Computed values

Calculations on HfFe<sub>4</sub>Si<sub>2</sub> (Pnnm) (element: Fe) with r2SCAN, contact part yield a Fermi contact field at the iron nucleus of 7.8 T.